Within DFT (r2SCAN), Mo3Cr3B4 (Amm2) is found to have an atomic volume of 10.2 Å³ per atom.